Computed values

With strained cells' levels (r2SCAN, without spin-orbit coupling), we obtain for BiAlBr6 in R3, No. 146 (temperature: 300, bands: hse06, carriers: holes, doping: 19) a valence-band deformation potential of 1.7 eV.

Calculations on CsSb2I5Cl2 in Fmm2, No. 42 with r2SCAN+rVV10 yield a mass per unit volume of 4.37 g/cm³, a formation energy with respect to competing phases of 86 meV/atom and an E_coh of 2.43 eV per atom.